Simulation summary

* the gas-phase dissociative electron attachment e⁻ + Mo(NMe2)3 → Mo(NMe2)2⁻ + NMe2: PBE0-D3(BJ)//ωB97X-D3(BJ) (remark: not checked against measurements) thermochemical threshold at 0 K 2.76 eV
* amorphous SiO2 with 4.1 OH per nm², reaction C3H9OSi* + H* → C3H10OSi at a full inhibitor layer of (dimethylamino)trimethylsilane (bound by SiMe3(NMe2) + H* → SiC3H9* + C2H7N; 2.8 per nm²), 1.45 nm² cell: transition-state theory on optB88-vdW//r2SCAN+rVV10 (remark: r2SCAN+rVV10 missed its lab check on layers' densities and losses; a lower path may exist; an unconfirmed saddle; one patch of a glass that a learned potential made; the slab has a lower form; with estimated vibrations) Arrhenius activation energy for the forward reaction (250 °C) 1.51 eV, 250 °C rate constant in the forward direction, as log10(k/s⁻¹) -1.0, log10 k_r (reverse reaction, k_r in s⁻¹) at 250 °C 10.5
* amorphous InGaZnO4 cooled from the melt at 270 K/ps, O atom (bonded to 1 In and 2 Ga; 3.68 Å from the defect) at an O vacancy (charge +2; the missing O was bonded to 1 In and 2 Zn; nearest metals Zn at 1.9 Å, Zn at 2.3 Å, In at 2.4 Å, Zn at 3.3 Å and In at 3.3 Å): DFT-r2SCAN (remark: such values missed their lab check; a learned potential made the glass) electric quadrupole coupling constant C_Q of the O-17 nucleus 4.71 MHz, EFG asymmetry parameter η 0.12
* tetragonal (P42/nmc) ZrO2 with Y on 6.25% of the cation sites and compensating vacancies on 1.56% of the O sites, stress-free, one quasi-random Zr30Y2O63 cell: DFT (LDA) shortest edge length of the pseudo-cubic unit cell 5.045 Å, pseudocubic lattice parameter b_pc, with a_pc ≤ b_pc ≤ c_pc 5.053 Å, pseudocubic long-axis length 5.095 Å
* bare TiN(100), C atom (in C3H8N; bonded to 3 H and C) of the adsorbed product of the step Hf(NEtMe)4 → Hf(NEtMe)3* + NEtMe*, coverage 0.86 per nm²: r2SCAN on r2SCAN+rVV10 geometries (remark: the product may have lower forms; the hole is probably overscreened in this small cell) final-state partial charge on C from Bader analysis, including the charge of the core hole -1.12 e, ΔN_Bader of the adsorbate (core-hole state minus ground state, overestimates charge transfer) 0.64
* gaseous Y(OSiMe3)3: PBE0-D3(BJ) R(Y-O), central atom-ligand 2.042 Å, IAO partial charge of the central Y atom 1.50 e, q_Bader(Y), central atom 2.27 e
* splitting of CH3CCHC* into CH3C* + CHC* on the mixed nickel/silicon-terminated NiSi(111) surface: r2SCAN+rVV10//rev-vdW-DF2 (remark: not checked against measurements) ΔE_r (each adsorbed species calculated separately) 0.76 eV
* amorphous In-Ga oxide (In:Ga = 1:1), O atom (bonded to 1 In and 3 Ga at 1.88 to 2.34 Å), defect-free, quenched sample 3: HSE06 on r2SCAN geometries (remark: such values missed their lab check; a learned potential made the glass; the sign means little, as η is near 1) electric quadrupole coupling constant C_Q of the O-17 nucleus -3.30 MHz
* hydroxylated m-HfO2(-111) slab with 2.3 singly coordinated and 2.3 bridge-bonded OH groups per nm² of surface, surface Hf atom (bonded to 6 O, and to I of the adsorbate; 1.6 Å below the adsorbate-free surface's top heavy atom; one of 3 alike) beside intact adsorbed HfI4, coverage 0.76 × 10¹⁴ cm⁻²: r2SCAN on r2SCAN+rVV10 geometries (remark: at best metastable, as a reacted form is lower; a bond of the surface opens) ground-state QTAIM charge of Hf 2.64 e, final-state partial charge on Hf from Bader analysis, including the charge of the core hole 2.75 e, range (max − min) of Hf 4f7/2 shifts over like atoms in the initial-state approximation 0.28 eV
* fluorine incorporated in place of oxygen in an amorphous oxide of In, Ga and Zn in the atomic ratio 1:1:4, on the site of a host O formerly bound to Zn (1.94 Å), Zn (1.99 Å), Zn (2.01 Å) and Zn (2.02 Å): DD-PBE0 (remark: a learned potential made the glass; not checked against measurements; one site in one model; may include the glass's own relaxation) (+1/-1) transition level below the conduction band -0.42 eV
* 4H-SiC (P63mc), Pd on Si's site, 4H polytype, hexagonal (h) Si site, charge -1, 3 unpaired electrons, no free-carrier scattering, 1e20 defects/cm³, 300 K, relaxation-time approximation: HSE06 (partly with r2SCAN force constants) + T-matrix and Boltzmann transport (remark: the same calculation in r2SCAN missed its lab check on dopants that give free carriers; the defect's scattering is probably a little low; leaves out scattering by the defect's spin or reorientation; from a small supercell, whose images affect the defect strongly) frequency at which the cumulative κ_L reaches 50% of its total 2.6 THz, cutoff phonon mean free path for 50% accumulation of κ_lat 1100 nm
* (100) surface of Si0.5Ge0.5 in the 2×1 reconstruction with one H at each end of every dimer, etch step (*GeH)(*Si)2SiH + H2O(g) → (*Si)2SiH(OH) + *GeH2 (H2O breaking the Si-Ge dimer bond), initial d(Si–H) = 1.49 Å, d(Si–Si) = 2.35 and 2.36 Å, d(Si–Ge) = 2.46 Å at the reacting Si, 2.46 Å bond cleaved, 1.22 nm² supercell: r2SCAN+rVV10 (remark: its k-points omit Γ, so the gap may be too wide; one random arrangement of the alloy) slab valence band maximum (VBM) including surface states, relative to vacuum, before reaction -5.06 eV, E_LUMO (slab, before reaction, vs. vacuum) -3.38 eV